Calculated properties

GGA-PBE gives Ru3Co5 (space group Pmm2) a volume of 11.9 Å³/atom.
SevenNet-l3i5 (machine-learned potential) predicts that tetragonal Sr2ScTe3F (space group I4mm) (at 3 GPa) has a volume of 31.1 Å³/atom.
GGA-PBEsol predicts that MnTaNbO6 (space group P42nm) has a volume of 11.6 Å³/atom.
LDA gives Hg2Sn (space group Fm-3m) a volume of 26.3 Å³/atom.
GGA-PBEsol predicts that SnSiC2 (space group P3m1) (-1% uniaxial strain along [0001]) has a volume of 13.0 Å³/atom.
GGA-PBEsol gives tetragonal GaBSb2 (space group P-4m2) a volume of 23.4 Å³/atom.
GFN1-xTB (tight binding) predicts that rhombohedral IrCo3Si4 (space group R3) (-3% biaxial strain in the (0001) plane) has a volume of 12.0 Å³/atom.
GGA-PBE predicts that trigonal Hg3SeTe2 (space group P3m1) has a volume of 34.8 Å³/atom.